Q: What does HSE06 give for PbRb₆F₁₂ in R3̄?
A: The sizes of the largest moments within atomic spheres (F) is 0.34 μB.

Task: estimate the HSE06 result for (NH₄)₂FeF₅·H₂O in Pbcn.
Answer: sizes of the largest moments within atomic spheres (Fe) 4.10 μB

Task: estimate the HSE06 result for Pa₃LiK₂S₈ in Cm.
Answer: sizes of the largest moments within atomic spheres (Pa) 0.90 μB

Task: estimate the HSE06 result for Zn2Cr3O8 in P63mc.
Answer: sizes of the largest moments within atomic spheres (Cr) 1.77 μB and sizes of the largest moments within atomic spheres (O) 0.14 μB

Q: What does HSE06 give for RbK2OsO4 in I-4m2?
A: The sizes of the largest moments within atomic spheres (Os) is 0.34 μB and the sizes of the largest moments within atomic spheres (O) is 0.22 μB.

Q: What does HSE06 give for Li3Fe2(PO4)3 in P21/c?
A: The sizes of the largest moments within atomic spheres (Fe) is 4.03 μB.

Q: What does HSE06 give for FeClO₂ in P2/c?
A: The sizes of the largest moments within atomic spheres (Fe) is 4.06 μB.

Q: What does HSE06 give for Mn₂Rb₃GeBr₉ in P3̄m1?
A: The sizes of the largest moments within atomic spheres (Mn) is 4.51 μB.

Task: estimate the HSE06 result for Mn₂OF₃ in Imma.
Answer: sizes of the largest moments within atomic spheres (Mn) 4.10 μB

Q: What does HSE06 give for Ru₄Mn₂BaO₁₁ in C2/c?
A: The sizes of the largest moments within atomic spheres (Mn) is 3.85 μB, the sizes of the largest moments within atomic spheres (Ru) is 1.10 μB and the sizes of the largest moments within atomic spheres (O) is 0.14 μB.

Q: What does HSE06 give for NbFe₂Sr₃O₉ in P3̄m1?
A: The sizes of the largest moments within atomic spheres (Fe) is 3.81 μB.

Q: What does HSE06 give for Mo₄La₅O₁₆ in P1?
A: The sizes of the largest moments within atomic spheres (Mo) is 1.59 μB.

Q: What does HSE06 give for WCrZn₂O₆ in P2₁/c?
A: The sizes of the largest moments within atomic spheres (Cr) is 2.52 μB and the sizes of the largest moments within atomic spheres (W) is 0.44 μB.

Q: What does HSE06 give for FeIBr in P1̄?
A: The sizes of the largest moments within atomic spheres (Fe) is 3.54 μB.

Task: estimate the HSE06 result for MnAg₂Rb₃Br₈ in P3̄m1.
Answer: sizes of the largest moments within atomic spheres (Mn) 4.29 μB

Task: estimate the HSE06 result for Ti₅KSe₈ in C2/m.
Answer: sizes of the largest moments within atomic spheres (Ti) 0.79 μB

Q: What does HSE06 give for Ni₃OF₅ in P1?
A: The sizes of the largest moments within atomic spheres (Ni) is 1.83 μB and the sizes of the largest moments within atomic spheres (O) is 0.82 μB.

Q: What does HSE06 give for Ca3V5O12 in C2/c?
A: The sizes of the largest moments within atomic spheres (V) is 1.55 μB.

Task: estimate the HSE06 result for InMnCdCl₅ in C2/c.
Answer: sizes of the largest moments within atomic spheres (Mn) 4.35 μB

Task: estimate the HSE06 result for Ti₂CoBa₄O₁₀ in Cmce.
Answer: sizes of the largest moments within atomic spheres (Co) 1.02 μB

Q: What does HSE06 give for osmium oxide pentafluoride in Pnma?
A: The sizes of the largest moments within atomic spheres (Os) is 0.40 μB and the sizes of the largest moments within atomic spheres (O) is 0.12 μB.

Task: estimate the HSE06 result for IrPdLi₄O₆ in C2.
Answer: sizes of the largest moments within atomic spheres (Ir) 0.50 μB and sizes of the largest moments within atomic spheres (O) 0.10 μB

Task: estimate the HSE06 result for Fe₅Bi₄SrO₁₅ in P1.
Answer: sizes of the largest moments within atomic spheres (Fe) 3.82 μB and sizes of the largest moments within atomic spheres (O) 0.24 μB

Q: What does HSE06 give for Pt₂PdF₉ in C2?
A: The sizes of the largest moments within atomic spheres (Pd) is 0.82 μB.